## As2SSeCl2 [P21/m, monoclinic]
PBE+D3(BJ) results
remark: doubtful
mean electron effective mass: 0.42 m_e

## CoFe [Amm2, orthorhombic], (010) face, t_film = 4.0 Å
DFT (PBE) results
net magnetic moment: 2.2 μB/atom

## KFe2As2 [I4/mmm, tetragonal], (101) face, t_film = 3.6 Å
DFT (PBE) results
density of states within about 0.2 eV of the Fermi level: 0.663 states/eV per atom
spin polarisation near the Fermi level: -74.47 %
largest spin moment on one atom: 2.094 μB

## Zn4SnGeSi2N8 [P1]
HSE06+D3(BJ) results
remark: doubtful: it includes the strain energy of another functional's geometry
energy of mixing from Zn2GeSiN4 and Zn2SnSiN4 in the Pc structure: 8.747 meV/atom

## LaAu2Sn [Fm-3m, cubic]
MACE-MPA-0 (machine-learned potential) results
formation energy: -0.7 eV/atom

## TiVO3 [R3c]
PET-OMat-S (machine-learned potential) results
volume: 11 Å³/atom

## CdCl2-type CdBr2, 2D sheet, 1 ML
CHGNet 0.3.0+D3(BJ) (machine-learned potential) results
cleavage energy: 0.2 J/m2

## La [I4/mmm, tetragonal], substitutional strontium, on 1 of 36 sublattice sites
r2SCAN meta-GGA results
density of states within about 0.4 eV of the Fermi level: 1.498 states/eV per atom

## IrCo2Ni3Al6 [I4/mmm, tetragonal], neutral aluminum vacancy (14-fold site), 24-site supercell, all Δμ = 0 relative to the elemental phases
LAK results
remark: doubtful: it includes the strain energy of another functional's geometry
formation energy: 2.6 eV

## CaZnCd2O4 [P-42m, tetragonal]
DFT-LDA results
hole mass (harmonic mean over directions): 2.284 m_e
energy of mixing from ZnCd3O4 and Ca3ZnO4 in the P-43m structure: -21.87 meV/atom

## AlBN2 [Pmc21, orthorhombic], (010) face, t_film = 15.0 Å
DFT (PBE) results
calculated band gap: 2.1 eV

## Mo3CrN4 [P-3m1]
r²SCAN+rVV10 results
density of states within about 0.4 eV of the Fermi level: 0.463 states/eV per atom